First-principles data

Compound; Space group; System; Method; Remark; Defect formation energy [eV]
Zn2SSe; #115; V_Se (q = 0), relative to the pure elements, supercell of 32 atoms; SevenNet-l3i5 (machine-learned potential); -; 3.56
Mg3Zn5O8; Pm; neutral H interstitial, 32-atom cell, from the pure elements; PBE+D3(BJ); doubtful: it includes the strain energy of another functional's geometry; 1.39
alpha-cristobalite SiO2; P41212; neutral O interstitial, 24-atom cell, Si-rich; PET-OMat-S (machine-learned potential); -; 6.09
InGaAlP3; #44; In_Ga (q = 0), relative to the pure elements, supercell of 30 atoms; PET-OMAD-S+D3(BJ) (machine-learned potential); -; 0.43
ScInO3; #194; V_In (q = 0), relative to the pure elements, supercell of 30 atoms; MACE-MPA-0 (machine-learned potential); -; 6.85
NbWSe4; #187; V_Nb (q = 0), relative to the pure elements, supercell of 24 atoms; WC; doubtful: it includes the strain energy of another functional's geometry; 4.44
Ga6P5As; #8; V_Ga (q = 0) (site 3 of 6), relative to the pure elements, supercell of 36 atoms; SevenNet-0 (machine-learned potential); -; 1.58
willemite-II silicon nitride; -; H_i (q = 0), nitrogen-rich, 28 atoms/cell; PBEsol; doubtful: it includes the strain energy of another functional's geometry; 2.98
ZrSiC2; #160; V_C (q = 0) (next to 1 Si), +3.6% biaxial strain in the (0001) plane of the ordered structure, 28-atom supercell, referenced to the pure elements; PET-OMat-S (machine-learned potential); -; 0.72
zirconium titanate (ZrTiO4); #13; V_O (q = 0) (next to 1 Ti and 2 Zr), relative to the pure elements, supercell of 36 atoms; MACE-MPA-0 (machine-learned potential); -; 5.41
titanium diselenide (TiSe2); -; V_Ti (q = 0) in a sheet, titanium-rich, 36 atoms/cell; PET-OMat-S (machine-learned potential); -; 5.29
Ge5C; #2; V_Ge (q = 0) (site 4 of 5), germanium-rich, 24 atoms/cell; r2SCAN; doubtful: it includes the strain energy of another functional's geometry; 2.26